DFT-r2SCAN gives V_As in cubic GaAs (spin magnetic moments of 0 and 1 μB in charge states +3 and +2, respectively) (remark: one charge is never the lowest (negative U); one charge would lose its carrier to a band) a generalized coordinate change ΔQ, charge states +3/+2 of 4.87 amu^½ Å and a largest shift in atomic position between the relaxed +3 and +2 charge states of 0.31 angstrom.
DD-r2SCAN predicts that V_Si in sinoite (Si₂N₂O) (total magnetization (μB): 1 for q = -1, 0 for q = -2, metastable minimum for q = -1) (remark: one charge is never the lowest (negative U)) has a generalized coordinate change ΔQ, charge states -1/-2 of 1.41 amu^½ Å and a largest shift in atomic position between the relaxed -1 and -2 charge states of 0.13 angstrom.
DFT-HSE06 gives N_Al in w-AlN (total magnetization (μB): 0 for q = 0, 1 for q = -1, metastable minimum for q = -1) a generalized coordinate change ΔQ, charge states 0/-1 of 3.52 amu^½ Å and a largest shift in atomic position between the relaxed 0 and -1 charge states of 0.57 angstrom.
DD-r2SCAN gives Mn_Ga in β-Ga₂O₃ (C2/m) (at the Ga site with 6 O neighbors (average distance 2.00 Å), spin moment 3 μB in the +1 charge state and 4 μB in the 0 charge state) a generalized coordinate change ΔQ, charge states +1/0 of 2.06 amu^½ Å and a largest shift in atomic position between the relaxed +1 and 0 charge states of 0.24 angstrom.
DFT-r2SCAN predicts that a nearest-neighbor Zn_Si–Pt_Si pair in diamond cubic Si (spin magnetic moments of 0 and 1 μB in charge states 0 and -1, respectively) has a generalized coordinate change ΔQ, charge states 0/-1 of 2.74 amu^½ Å and a largest shift in atomic position between the relaxed 0 and -1 charge states of 0.16 angstrom.
HISS predicts that Ta_Si in beta-Si₃N₄ (spin magnetic moments of 0 and 1 μB in charge states +1 and 0, respectively) has a generalized coordinate change ΔQ, charge states +1/0 of 1.71 amu^½ Å and a largest shift in atomic position between the relaxed +1 and 0 charge states of 0.11 angstrom.
DD-r2SCAN predicts that Hg_Si in α-quartz SiO₂ (total magnetization (μB): 1 for q = -1, 0 for q = -2, metastable minimum for q = -1) has a generalized coordinate change ΔQ, charge states -1/-2 of 8.41 amu^½ Å and a largest shift in atomic position between the relaxed -1 and -2 charge states of 0.48 angstrom.
DFT-r2SCAN gives Co on Hf's site in monoclinic HfO2 (P21/c) (net spin 3 μB at charge +2 and 2 μB at charge +1, in a metastable form at charge +1) (remark: the same atoms are lower as another defect; the spin is unsure; one charge would lose its carrier to a band) a generalized coordinate change ΔQ, charge states +2/+1 of 2.42 amu^½ Å and a largest shift in atomic position between the relaxed +2 and +1 charge states of 0.20 angstrom.
DFT-HSE06 gives near-interfacial O_i defect in an a-HfO₂/a-InGaZn₄O₇ stack (0.5 Å into the amorphous InGaZn4O7 from interface 1, bonded to 1 Ga + 1 Hf + 1 O at charge 0, bonded to 1 Ga + 1 Hf + 2 Zn at charge -2) (remark: one site in one model; a metastable level; the glass itself may hold the carrier; this method missed its lab check; includes rebonding) an offset ΔQ of the potential energy minima in the configuration coordinate diagram, 0/-1 of 6.8 amu^½ Å.
DFT-HSE06 predicts that an interstitial H atom near the interface of a Si₄O₅N₂ layer on Si(001) (1.9 Å inside a-Si₄O₅N₂ from interface 2, coordinated by 1 N (q = +1) or 1 Si (q = -1)) (remark: one site in one model; a metastable level; its depth differs with its charge; this method missed its lab check; includes rebonding) has an offset ΔQ of the potential energy minima in the configuration coordinate diagram, 0/-1 of 9.4 amu^½ Å.
DFT-HSE06 predicts that Be_C in 4H-SiC (C(k) site, total magnetization 3 μ_B (q = +1) and 2 μ_B (q = 0)) (remark: one charge is never the lowest (negative U); the same atoms are lower as another defect; the spin is unsure) has a generalized coordinate change ΔQ, charge states +1/0 of 1.10 amu^½ Å and a largest shift in atomic position between the relaxed +1 and 0 charge states of 0.12 angstrom.
DFT-r2SCAN predicts that V_In in bixbyite In₂O₃ (at the In site with 6 O neighbors (average distance 2.19 Å), spin moment 2 μB in the +1 charge state and 1 μB in the 0 charge state) (remark: the same atoms are lower as another defect) has a generalized coordinate change ΔQ, charge states +1/0 of 1.19 amu^½ Å and a largest shift in atomic position between the relaxed +1 and 0 charge states of 0.05 angstrom.
DFT-HSE06 gives an O vacancy near the interface in HfO₂/SiO₂/Si(001) (2.6 Å into the amorphous SiO2 from interface 3, the second interface of SiO2 with HfO2, at a site bonded to 1 Hf + 1 Si) (remark: one site in one model; a metastable level; this method missed its lab check; includes rebonding) an offset ΔQ of the potential energy minima in the configuration coordinate diagram, +2/+1 of 16.9 amu^½ Å.
DD-r2SCAN predicts that Ru on Ga's site in wurtzite GaN (P63mc) (net spin 3 μB at charge 0 and 4 μB at charge -1, in a metastable form at charge 0) (remark: a lower electronic state was found; the spin is unsure) has a generalized coordinate change ΔQ, charge states 0/-1 of 3.24 amu^½ Å and a largest shift in atomic position between the relaxed 0 and -1 charge states of 0.24 angstrom.
HISS gives S on O's site in InGaZnO4 (P2/m) (with its cations ordered, on the O site with 1 Ga + 3 In neighbours at a mean 2.15 Å, net spin 1 μB at charge +1 and 0 μB at charge 0, in a metastable form at charge +1) (remark: one charge is never the lowest (negative U)) a generalized coordinate change ΔQ, charge states +1/0 of 3.02 amu^½ Å and a largest shift in atomic position between the relaxed +1 and 0 charge states of 0.26 angstrom.
HSE06+D3(BJ) predicts that a terminal O atom attached to only one Al near the a-Al₂O₃/monolayer MoS₂ heterointerface (z = 0.3 Å into amorphous Al₂O₃, with z = 0 at interface 2) (remark: one site in one model; a nearby site is lower; a lower state of another sort isn't counted; includes a wider rearrangement of the stack; not converged with the cell's size; this method missed its lab check; includes rebonding) has an offset ΔQ of the potential energy minima in the configuration coordinate diagram, +1/-1 of 30.0 amu^½ Å.
DD-r2SCAN predicts that Mo_Zr in baddeleyite (ZrO₂) (spin magnetic moments of 0 and 1 μB in charge states +2 and +1, respectively) has a generalized coordinate change ΔQ, charge states +2/+1 of 1.61 amu^½ Å and a largest shift in atomic position between the relaxed +2 and +1 charge states of 0.15 angstrom.
DD-r2SCAN gives Mo_C in diamond (C) (spin magnetic moments of 1 and 2 μB in charge states +1 and 0, respectively) a generalized coordinate change ΔQ, charge states +1/0 of 0.41 amu^½ Å and a largest shift in atomic position between the relaxed +1 and 0 charge states of 0.03 angstrom.
DFT-HSE06 gives interstitial hydrogen close to the interface of m-HfO₂(001) with amorphous SiO₂ (4.4 Å inside a-SiO₂ from interface 2, coordinated by 1 O (q = +1) or 1 Si (q = -1)) (remark: one site in one model; its depth differs with its charge; this method missed its lab check; includes rebonding) an offset ΔQ of the potential energy minima in the configuration coordinate diagram, +1/-1 of 8.3 amu^½ Å.
DFT-HSE06 predicts that Rh_Al in alpha-Al₂O₃ (spin magnetic moments of 1 and 0 μB in charge states -3 and -4, respectively) (remark: one charge is never the lowest (negative U); an unsure charge correction) has a generalized coordinate change ΔQ, charge states -3/-4 of 4.60 amu^½ Å and a largest shift in atomic position between the relaxed -3 and -4 charge states of 0.39 angstrom.
DFT-HSE06 predicts that near-interfacial O_i defect in an a-Al₂O₃/a-InGaZnO₄ stack (within amorphous InGaZnO₄, 2.3 Å off interface 1, attached to 2 O in charge state q = +2, to 2 Ga and 1 Zn in charge state q = -2) (remark: one site in one model; the glass itself may hold the carrier; includes a wider rearrangement of the stack; the defect moves or rebonds away from this site; this method missed its lab check; includes rebonding) has an offset ΔQ of the potential energy minima in the configuration coordinate diagram, +2/0 of 32.2 amu^½ Å.
DD-r2SCAN gives a nearest-neighbor V_Ge–C_Ge pair in diamond-cubic Ge (spin magnetic moments of 0 and 1 μB in charge states 0 and -1, respectively) (remark: the spin is unsure; may be a broken-symmetry spin state) a generalized coordinate change ΔQ, charge states 0/-1 of 2.71 amu^½ Å and a largest shift in atomic position between the relaxed 0 and -1 charge states of 0.20 angstrom.
DFT-HSE06 predicts that near-interfacial O_i defect in an a-Al₂O₃/a-InGa₃Zn₂O₈ stack (0.9 Å into the amorphous InGa3Zn2O8 from interface 2, bonded to 1 Al + 1 In + 1 O at charge +2, bonded to 1 Ga + 1 In + 1 Zn at charge -2) (remark: one site in one model; a metastable level; the glass itself may hold the carrier; includes a wider rearrangement of the stack; the defect moves or rebonds away from this site; not converged with the cell's size; its depth differs with its charge; this method missed its lab check; includes rebonding) has an offset ΔQ of the potential energy minima in the configuration coordinate diagram, 0/-1 of 26.1 amu^½ Å.
DFT-HSE06 gives near-interfacial O_i defect in an a-Al₂O₃/a-InGaZn₄O₇ stack (5.4 Å inside a-Al₂O₃ from interface 2, coordinated by 1 O (q = +2) or 4 Al (q = -2)) (remark: one site in one model; a metastable level; the glass itself may hold the carrier; the defect moves or rebonds away from this site; this method missed its lab check; includes rebonding) an offset ΔQ of the potential energy minima in the configuration coordinate diagram, +1/0 of 16.9 amu^½ Å.